DFT results

Calculations on IrRu2 (I4/mmm) (on the lattice of IrPt2) with r²SCAN yield an average nearest-neighbor distance of 2.739 Å and a mean bond length between the Ru site and its 12 nearest neighbours of 2.758 Å.
Calculations on hexagonal Mg2NiAl3 intermetallic (No. 194) with PET-OMat-S (machine-learned potential) yield a bulk elastic modulus of 79 GPa.
Calculations on tetragonal SbB3N4 (No. 115) with GFN1-xTB (tight binding) yield a calculated electronic band gap of 0.00 eV.
Calculations on In3Ga3Sb2As2P2 (Cm) with LDA (remark: doubtful: it includes the strain energy of another functional's geometry) yield an energy relative to the composition-weighted average of In3Ga3Sb2P4 and In3Ga3Sb2As4 in their Cm forms of -2.015 meV/atom.
With HSE06, we obtain for orthorhombic GaB2As3 (No. 44) a calculated smallest direct gap of 1.499 eV.
Calculations on tetragonal TiNbAl6 intermetallic (No. 123) with PBEsol yield a ΔE_f of -0.42 eV atom⁻¹.
With PBEsol, we obtain for trigonal vanadium tantalum phosphide VTaP2 (No. 164) a lowest zone-center optical phonon frequency (negative if imaginary) of 202.8 cm^-1, a phonon-limited in-plane resistivity ρ_ab at 300 K of 28.96 μΩ cm, an e-ph resistivity at 300 K (I ∥ c) of 28.66 μΩ cm, a λ_ep of 0.285 and a mean free path of electrons at 300 K of 6.258 nm.
Calculations on L10 PtV (biaxial ε_∥ = +1.5%, (100) plane) with SCAN yield an average DOS within approximately ±0.2 eV of the Fermi level of 0.577 states/eV per atom, a mean Fermi velocity ⟨v_F⟩ of 5.239 10⁵ m/s, a strain energy per atom of 11.39 meV/atom and an average in-plane stress (σ_xx + σ_yy)/2 (tensile > 0) of 9.137 GPa.
Calculations on tetragonal LaNiAl3 intermetallic (No. 119) (constrained to the LaNiGa3 lattice) with PBEsol yield an average DOS within approximately ±0.2 eV of the Fermi level of 0.561 states/eV per atom.
Calculations on rhombohedral potassium gadolinium telluride KGdTe2 (No. 166) (under uniaxial strain of -0.8% in the [0001] direction) with HSE06 yield a magnetization M of 1.75 μB per atom.
With SevenNet-l3i5 (machine-learned potential), we obtain for Ta6SeS (Pm-3) a bulk elastic modulus of 220 GPa.
With PBEsol, we obtain for AlB2-type zirconium diboride a bulk resistivity at room temperature of 4.8 μΩ cm. As measured, it has a resistivity of 9.2 μΩ cm (hexagonal).
With MACE-MPA-0 (machine-learned potential), we obtain for hexagonal BaAgSn intermetallic (No. 194) a ΔE_f of -0.48 eV atom⁻¹.
Calculations on rhombohedral gallium lead bromide Ga2PbBr6 (No. 146) (biaxial ε_∥ = -3%, (0001) plane) with rVV10 yield a mean atomic volume of 31.8 A^3/atom.
Calculations on B7N4P3 (I-4m2) with PBEsol yield a ΔE_f of -0.56 eV atom⁻¹.
With PBEsol, we obtain for monoclinic rubidium potassium thallium iodide Rb2KTlI4 (No. 10) (under uniaxial strain of -2.4% in the [100] direction) a strain energy per atom of 0.778 meV/atom and a uniaxial stress σ (positive in tension) of -0.223 GPa.